DFT-r2SCAN gives Si2O3 (silicon sesquioxide) (R-3c) a high-frequency dielectric constant ε∞ (r2SCAN) of 2.63.

r²SCAN+rVV10 gives BaPt2Cd2 (I4/mmm) a net spin moment of 0.00 μB/atom.

DFT-r2SCAN gives PrReOsB2 (F222) (remark: 4f moments left out) a net spin moment of 0.00 μB/atom.

DFT-r2SCAN gives Ba4PtGa2 (P-3m1) a volume of 42.4 Å³/atom.